Task: estimate the MACE-MPA-0 (machine-learned potential) result for orthorhombic bismuth tungstate (Bi2WO6) (Aea2) (+2% biaxial strain parallel to (100), zero out-of-plane strain).
Answer: strain energy 4.659 meV per atom and half-trace of the in-plane stress tensor (compression negative) 2.378 GPa

Task: estimate the MACE-MPA-0 (machine-learned potential) result for alpha-VSr2O4 (biaxially strained by -1% in the (100) plane).
Answer: strain energy 1.558 meV per atom and half-trace of the in-plane stress tensor (compression negative) -1.834 GPa

Task: estimate the MACE-MPA-0 (machine-learned potential) result for trigonal TiTa2SiC4 (P3m1) (biaxially strained by -2% in the (10-10) plane).
Answer: strain energy 8.178 meV per atom and half-trace of the in-plane stress tensor (compression negative) -5.120 GPa

Q: What does DFT (r2SCAN) give for GaAl4N2P3 (I-4m2) (-0.5% uniaxial strain along [001])?
A: The strain energy is 0.124 meV per atom and the uniaxial tensile stress (negative in compression) is -0.459 GPa.

Q: What does DFT (r2SCAN) give for tetragonal GaCu4Y5 (P4/mmm) (uniaxial strain ε = -2.4% along [001]) (remark: doubtful)?
A: The strain energy is 4.145 meV per atom.

Q: What does rev-vdW-DF2 give for HfS3 (Cmcm) (-1% biaxial strain in the (010) plane)?
A: The strain energy is 2.174 meV per atom and the half-trace of the in-plane stress tensor (compression negative) is -1.586 GPa.

Task: estimate the DFT (PBEsol) result for orthorhombic SnGa4Sb2Te (Fmm2) (biaxially strained by +2.4% in the (001) plane).
Answer: strain energy 7.418 meV per atom and half-trace of the in-plane stress tensor (compression negative) 1.651 GPa

Q: What does DFT (r2SCAN) give for CoPtIr2Ge2Si6 (Pm) (-3% biaxial strain in the (001) plane, other dimensions held) (remark: doubtful)?
A: The strain energy is 34.11 meV per atom.

Q: What does SevenNet-0 (machine-learned potential) give for tetragonal Ag2CaSi2 (I4/mmm) (biaxially strained by +2.4% in the (100) plane)?
A: The strain energy is 7.209 meV per atom and the half-trace of the in-plane stress tensor (compression negative) is 2.397 GPa.

Task: estimate the DFT (r2SCAN) result for moganite (SiO2) (C2/c) (+1.6% biaxial strain in the (010) plane).
Answer: strain energy 1.117 meV per atom and half-trace of the in-plane stress tensor (compression negative) 1.362 GPa

Q: What does GFN1-xTB (tight binding) give for orthorhombic Pb4SSe2Te (F222) (biaxially strained by +3% in the (110) plane)?
A: The strain energy is 24.67 meV per atom and the half-trace of the in-plane stress tensor (compression negative) is 4.664 GPa.

Task: estimate the GFN1-xTB (tight binding) result for tetragonal CdPb4Te5 (I4/mmm) (biaxially strained by +1% in the (001) plane).
Answer: strain energy 4.748 meV per atom and half-trace of the in-plane stress tensor (compression negative) 2.385 GPa

Q: What does DFT (r2SCAN) give for rhombohedral Zn7S5SeTe (R3m) (uniaxial strain ε = +0.5% along [0001])?
A: The strain energy is 0.173 meV per atom and the uniaxial tensile stress (negative in compression) is 0.676 GPa.

Q: What does MACE-MPA-0 (machine-learned potential) give for tetragonal UAsTe (P4/nmm) (biaxially strained by +4.5% in the (001) plane)?
A: The strain energy is 34.95 meV per atom and the half-trace of the in-plane stress tensor (compression negative) is 4.785 GPa.

Q: What does PET-OMat-S (machine-learned potential) give for rhombohedral Zn6CdSe7 (R3m) (biaxially strained by +0.75% in the (0001) plane)?
A: The strain energy is 0.918 meV per atom and the half-trace of the in-plane stress tensor (compression negative) is 0.792 GPa.

Q: What does r2SCAN+D3(BJ) give for 21H-silicon carbide (biaxially strained by -2% in the (0001) plane)?
A: The strain energy is 16.95 meV per atom and the half-trace of the in-plane stress tensor (compression negative) is -13.79 GPa.

Q: What does CHGNet 0.3.0+D3(BJ) (machine-learned potential) give for trigonal Pt3SSe5 (P31m) (uniaxial strain ∥ [11-20]: +1.5%, transverse dimensions constant) (remark: doubtful: it relaxed to a cell whose proportions differ from the given one's by over 8%)?
A: The strain energy is 1.311 meV per atom and the uniaxial tensile stress (negative in compression) is 1.578 GPa.

Q: What does PET-OMat-S (machine-learned potential) give for Y2Ni4AlSi3 (P-4m2) (+1.6% biaxial strain in the (001) plane)?
A: The strain energy is 3.437 meV per atom and the half-trace of the in-plane stress tensor (compression negative) is 2.208 GPa.

Q: What does PET-OMat-S (machine-learned potential) give for RePd6Au2 (C2/m) (-0.5% biaxial strain in the (010) plane)?
A: The strain energy is 0.462 meV per atom and the half-trace of the in-plane stress tensor (compression negative) is -0.939 GPa.

Q: What does SevenNet-0 (machine-learned potential) give for GeSi2 (P-3m1) (-1.2% biaxial strain in the (0001) plane)?
A: The strain energy is 2.838 meV per atom and the half-trace of the in-plane stress tensor (compression negative) is -1.809 GPa.

Q: What does optB88-vdW give for monoclinic PdHF6 (C2/m) (biaxially strained by +1.5% in the (001) plane)?
A: The strain energy is 0.788 meV per atom and the half-trace of the in-plane stress tensor (compression negative) is 0.690 GPa.

Task: estimate the vdW-DF2 result for cubic SiC2N4 (Pn-3m) (biaxially strained by +1% in the (001) plane).
Answer: strain energy -0.240 meV per atom and half-trace of the in-plane stress tensor (compression negative) -0.158 GPa

Q: What does r2SCAN+rVV10 give for triclinic Mo2O2ICl7 (P1) (+1.5% biaxial strain parallel to (100), zero out-of-plane strain)?
A: The strain energy is 1.017 meV per atom and the half-trace of the in-plane stress tensor (compression negative) is 0.595 GPa.

Task: estimate the PET-OMat-S+D3(BJ) (machine-learned potential) result for tetragonal Bi4RuBr2 (I4/m) (biaxially strained by +2% in the (110) plane) (remark: doubtful: the cells may differ in a second way, such as a distortion that only some of them made, so their differences needn't come from the stated change).
Answer: strain energy -0.472 meV per atom and half-trace of the in-plane stress tensor (compression negative) -0.111 GPa